First-principles data

Crystal & Symmetry & Functional & Formation energy from the elements [eV atom⁻¹] \\
\hline
rhombohedral Al6WO12 & R-3, No. 148 & hybrid DFT (HSE06) & -2.89 \\
rhombohedral Sc2CSe & R-3m, No. 166 & DFT (r2SCAN) & -1.38 \\
monoclinic Tl2InTaS5 & C2/m, No. 12 & DFT (r2SCAN) & -0.80 \\
rhombohedral SrAgGeNbO6 & R3, No. 146 & DFT (r2SCAN) & -2.27 \\
CoMnSe3 & P6322 & r2SCAN+rVV10 & -0.46 \\
trigonal ordered CaMg0.5Zn0.5AsCl & P3m1, No. 156 & DFT (r2SCAN) & -1.62 \\
La3MoO6 & P63/mcm & DFT (r2SCAN) & -3.04 \\
KBaAs & F-43m & DFT (r2SCAN) & -0.97 \\
monoclinic Ge2S3F2 & P21/c, No. 14 & r2SCAN+rVV10 & -1.17 \\
orthorhombic SnIr2O7 & Immm, No. 71 & r2SCAN+rVV10 & -1.04 \\
monoclinic NiCoTe3 & P2/m, No. 10 & r2SCAN+rVV10 & -0.20 \\
tetragonal RaCuNbS4 & I-4, No. 82 & DFT (r2SCAN) & -1.37 \\
Al3C & P6322 & DFT (r2SCAN) & 0.27 \\
orthorhombic Ca2AsN3 & Cmc21, No. 36 & DFT (r2SCAN) & -0.78 \\
cubic Hf6Ti20FeC27 & Fm-3m, No. 225 & DFT (r2SCAN) & -0.90 \\
monoclinic CuZr2MoN4 & P21/m, No. 11 & DFT (r2SCAN) & -1.04 \\